r²SCAN predicts that the (111) face of Hf$_{2}$Co$_{6}$B (#225) (t$_{film}$ = 17.2 Å) has a surface energy per unit area of 2.58 J/m^2.
r²SCAN predicts that Si$_{\mathrm{Se}}$ in ZnSe (zinc selenide) (1/16 substitution) has an a of 5.667 Å, an average nearest-neighbor distance at the 4-coordinate dopant site of 2.415 Å and a ΔV$_{atom}$/V$_{atom}$ of 0.084 %.
HSE06 gives Sn$_{\mathrm{Zn}}$ in InGaZnO$_{4}$ (IGZO) (#160) (1/4 substitution) an a of 3.330 Å, a lattice parameter c of 26.48 Å, an average nearest-neighbor distance at the 4-coordinate dopant site of 2.219 Å and a ΔV$_{atom}$/V$_{atom}$ of 3.897 %.
r²SCAN predicts that La$_{2}$Pt$_{2}$NiPd$_{7}$ (#12) has a computed energy gap of 0.00 eV.